Computed values

At the LDA level, neutral V(O) (site 3 of 6) in ZrTiGe4O12 in C2 (supercell size: 36 atoms, reference: pure elements) (remark: doubtful: it includes the strain energy of another functional's geometry) shows a formation energy of 4.26 eV. At the PBEsol level, neutral Hf(Rh) in ScHfIrRh in F-43m (supercell size: 32 atoms, reference: pure elements) shows a formation energy of 2.82 eV. At the HSE06 level, neutral V(P) (site 2 of 2) in In3Ga5P2As6 in P1 (supercell size: 32 atoms, reference: pure elements) (remark: doubtful: it includes the strain energy of another functional's geometry) shows a formation energy of 3.03 eV. According to LDA, neutral Mg(Cu) in MgScNiCu in F-43m (supercell size: 32 atoms, reference: pure elements) (remark: doubtful: it includes the strain energy of another functional's geometry) has a formation energy of 0.44 eV. According to PET-OMAD-S (machine-learned potential), a neutral C interstitial in Ti2CGe in R-3m (28-atom cell, from the pure elements) has a formation energy of 1.48 eV. According to r2SCAN+D3(BJ), neutral Ca(Cd) in CaPdCd in Pnma (supercell size: 24 atoms, reference: pure elements) has a formation energy of 0.38 eV. According to rVV10, neutral F(i) in Pt3TeS3Se2 in P3m1 (supercell size: 36 atoms, reference: pure elements) has a formation energy of -1.28 eV. At the HSE06 level, neutral V(N) (next to 4 In) in In3AlN2P2 in Amm2 (supercell size: 32 atoms, reference: pure elements) (remark: doubtful: it includes the strain energy of another functional's geometry) shows a formation energy of 0.66 eV.